Simulation summary

1. CdZn3Se2Te2 (R3m), (11-20) surface, 4.2 Å film: r2SCAN+D4 ionization potential (IP) 5.80 eV
2. Rb$_{6}$Zr$_{3}$S$_{2}$F$_{16}$ (P1, no. 1), dopants far apart: r2SCANh calculated widest gap in the density of states around E$_{F}$ 3.353 eV, calculated energy gap between occupied and unoccupied states 3.353 eV
3. WMoSeTe3, sheet: HISS calculated widest gap in the density of states around E$_{F}$ 1.581 eV, calculated energy gap between occupied and unoccupied states 1.581 eV
4. Mg$_{3}$ZrCu$_{4}$ (R-3m, no. 166), molybdenum-for-zirconium substitution ($\mathrm{Mo_{Zr}}$), on 1 of 4 sublattice sites: rev-vdW-DF2 (remark: doubtful: it includes the strain energy of another functional's geometry) ΔE$_{sub}$ 1.82 eV